Crystal	Symmetry	Case	Functional	Remark	Result
K2Cu5Te5(023) slab	Cmcm	-	RPBE	relaxed again to a volume 9% larger than its try's	ΔE_O (RPBE) 1.488 eV; RPBE adsorption energy of OOH 3.76 eV; relative adsorption energy Ead(O) − Ead(OOH) at the RPBE level -2.27 eV
beta-platinum(IV) oxide	-	C in an interstitial position	r2SCAN	-	single-atom carbon binding energy in the host -2.68 eV; ΔV on adding one C atom 11.3 Å3; difference in total cell magnetic moment (with minus without one interstitial C atom) 0.00 μ_B
MgHg2Cd2Te5	I-4m2	-	the study of doping limits (r2SCAN+rVV10, against HSE06's band edges)	-	EC − EF at the n-type doping limit -0.11 eV; EF − EV at the p-type doping limit -0.05 eV; max(n-type doping limit below CBM, p-type doping limit above VBM) -0.05 eV
Ta3AlC	Cmcm	F in an interstitial position	r2SCAN	-	single-atom fluorine binding energy in the host 1.39 eV; ΔV on adding one F atom 8.1 Å3; difference in total cell magnetic moment (with minus without one interstitial F atom) 0.00 μ_B
La2ZnFeO6	C2/m	-	r2SCAN	-	bulk modulus B0 154 GPa
CdGa2SnAs4	I-4	-	r2SCAN	-	bulk modulus B0 63 GPa
Ti4SiN3	P63/mmc	-	r2SCAN	-	E_f -1.6 eV per atom
ScZr2Si2	P4/mbm	-	r2SCAN	the magnetic order is undecided	net spin moment 0.2 μ_B/atom
tantalum tetratelluride	P4/ncc	-	r2SCAN+rVV10	-	elongation of the equilibrium crystal shape 1.78; flatness of the equilibrium crystal habit 1; largest {hkl} Wulff area fraction 52 %; area-weighted mean surface energy from the Wulff construction 0.35 J/m²; ΔEf (5 nm particle) -0.209 eV per atom; sphericity of the equilibrium crystal shape 0.88
Ba2Ru7O18	P-1	-	r2SCAN+U	-	cell volume per atom 12 A^3/atom
Mg3CdSe4	I-42m	-	r2SCAN+rVV10	-	net spin moment 0.0 μ_B/atom
Dy3BiO3	C2/m	-	r2SCAN	4f moments left out	net spin moment 0.0 μ_B/atom